{"formula": "Janus monolayer PbGeSe2 of SnS type with Ge–Se in the top sublayer and Pb–Se in the bottom sublayer", "case": "after relaxation of an initially polar structure", "xc": "r²SCAN+rVV10", "remark": "not checked against measurements; another form is lower than the polar one", "shortest Pb-Se distance (Pb with 5 neighbors) [Å]": 2.77, "longest Pb-Se distance (Pb with 5 neighbors) [Å]": 3.20, "shortest Ge-Se distance (Ge with 5 neighbors) [Å]": 2.53, "longest Ge-Se distance (Ge with 5 neighbors) [Å]": 3.47}